First-principles data

PET-MAD-S 1.6 (machine-learned potential) run on CdMgC2S6 (space group R-3), +1% biaxial strain in the (0001) plane finished: elastic strain energy = 1.303 meV per atom, mean in-plane stress σ_∥ (positive = tensile) = 1.085 GPa
LDA run on TiMoSTe3 (space group P3m1), -2.25% uniaxial strain along [0001] finished: elastic strain energy = 1.935 meV per atom, uniaxial stress σ (positive in tension) = -1.160 GPa
GFN1-xTB (tight binding) run on wurtzite InAs (space group P63mc), -4.5% biaxial strain in the (0001) plane finished: elastic strain energy = 30.56 meV per atom, mean in-plane stress σ_∥ (positive = tensile) = -3.897 GPa
GGA-PBE run on Ga2Cu9Au (space group P3m1, trigonal), +0.8% (0001) biaxial strain finished: elastic strain energy = 0.807 meV per atom, mean in-plane stress σ_∥ (positive = tensile) = 1.434 GPa
PET-OMat-S (machine-learned potential) run on CuAgBr2 (space group P3m1, trigonal), +0.5% (0001) biaxial strain finished: elastic strain energy = 0.159 meV per atom, mean in-plane stress σ_∥ (positive = tensile) = 0.191 GPa
GGA-PBE run on perovskite barium tin oxide, -1% uniaxial strain parallel to [001] finished: elastic strain energy = 1.085 meV per atom, uniaxial stress σ (positive in tension) = -2.270 GPa
MACE-MPA-0 (machine-learned potential) run on lead hafnium oxide (PbHfO3) (space group I4/m, tetragonal), +3% (001) biaxial strain finished: elastic strain energy = 5.832 meV per atom, mean in-plane stress σ_∥ (positive = tensile) = 1.561 GPa
SCAN run on 3C-SiC (space group F-43m), -2% biaxial strain in the (001) plane finished: elastic strain energy = 12.54 meV per atom, mean in-plane stress σ_∥ (positive = tensile) = -9.853 GPa
PET-MAD-S 1.6+D3(BJ) (machine-learned potential) run on Mo2Se3Te (space group P3m1), -0.8% biaxial strain in the (0001) plane finished: elastic strain energy = 1.357 meV per atom, mean in-plane stress σ_∥ (positive = tensile) = -1.291 GPa
r²SCAN run on tetragonal tungsten monoboride, -2% uniaxial strain parallel to [110] finished: elastic strain energy = 8.190 meV per atom, uniaxial stress σ (positive in tension) = -12.52 GPa
LAK run on PtPdCo2Si4 (space group Pm), -3% uniaxial strain along [010] (remark: doubtful: it includes the strain energy of another functional's geometry) finished: elastic strain energy = 5.449 meV per atom
rigid-ion Morse (force field) run on SnTiSrBaO6 (space group F-43m, cubic), -4.5% biaxial strain parallel to (001), zero out-of-plane strain finished: elastic strain energy = 71.39 meV per atom, mean in-plane stress σ_∥ (positive = tensile) = -22.10 GPa
PET-OMat-S+D3(BJ) (machine-learned potential) run on AgAuTe (space group Cmcm), -1.5% uniaxial strain along [001] (remark: doubtful: it relaxed to a cell whose proportions differ from the given one's by over 8%) finished: elastic strain energy = 0.145 meV per atom, uniaxial stress σ (positive in tension) = -0.148 GPa
PET-MAD-S 1.6 (machine-learned potential) run on AuCuSn2 (space group P-3m1), -2.4% biaxial strain in the (10-10) plane finished: elastic strain energy = 8.695 meV per atom, mean in-plane stress σ_∥ (positive = tensile) = -2.896 GPa
GGA-PBEsol run on Hf5Nb3C8 (space group P4/mmm), -1.5% biaxial strain in the (100) plane (remark: doubtful) finished: elastic strain energy = 10.39 meV per atom
Stillinger-Weber (force field) run on Zn6S5Se (space group P3m1, trigonal), +1.5% biaxial strain parallel to (0001), zero out-of-plane strain finished: elastic strain energy = 4.928 meV per atom, mean in-plane stress σ_∥ (positive = tensile) = 2.554 GPa
GGA-PBEsol run on AlSc3YN5 (space group Imm2, orthorhombic), +2.4% biaxial strain parallel to (010), zero out-of-plane strain finished: elastic strain energy = 19.00 meV per atom, mean in-plane stress σ_∥ (positive = tensile) = 10.72 GPa
MACE-MPA-0 (machine-learned potential) run on NbTiN2 (space group P4/mmm, tetragonal), -1.6% uniaxial strain parallel to [001] finished: elastic strain energy = 4.719 meV per atom, uniaxial stress σ (positive in tension) = -9.493 GPa
PET-OMat-S (machine-learned potential) run on Ti2Mo2C3 (space group R3m), -1% biaxial strain in the (0001) plane finished: elastic strain energy = 3.207 meV per atom, mean in-plane stress σ_∥ (positive = tensile) = -4.750 GPa
GGA-PBE run on Cd2SO (space group P4/mmm, tetragonal), -1% (110) biaxial strain finished: elastic strain energy = 1.945 meV per atom, mean in-plane stress σ_∥ (positive = tensile) = -1.812 GPa
GFN1-xTB (tight binding) run on ZrTi7N8 (space group C2/m), +1% biaxial strain in the (001) plane finished: elastic strain energy = 2.764 meV per atom, mean in-plane stress σ_∥ (positive = tensile) = 3.878 GPa
MACE-MPA-0 (machine-learned potential) run on WC-type zirconium monotelluride, +1.5% biaxial strain parallel to (0001), zero out-of-plane strain finished: elastic strain energy = 6.694 meV per atom, mean in-plane stress σ_∥ (positive = tensile) = 2.888 GPa
GFN1-xTB (tight binding) run on 4H-germanium, +2.25% (0001) biaxial strain finished: elastic strain energy = 10.08 meV per atom, mean in-plane stress σ_∥ (positive = tensile) = 2.751 GPa
GGA-PBEsol run on Ru2ZrBa3O9 (space group P63/mmc, hexagonal), -3.6% (0001) biaxial strain (remark: doubtful) finished: elastic strain energy = 31.79 meV per atom